Calculations on MnP-type nickel monogermanide with LDA yield a N(E) within ~0.4 eV of EF of 0.328 states/eV per atom. With HSE06+D3, we obtain for a sheet of ordered In2SSe1.5Te0.5 in Pm, #6 (2-layer stack) a calculated band gap of 0.47 eV. Calculations on S_P (site 2 of 3) in AsIn6P5 in P-4m2, #115 (1 out of 10) with MACE-MPA-0 (machine-learned potential) yield an energy of substitution of -0.30 eV. With HSE06, we obtain for a (11-20) film of ruthenium monoboride (about 7 Å thick, with cobalt in place of the outermost ruthenium) a magnetic moment of 0.19 μ_B/atom.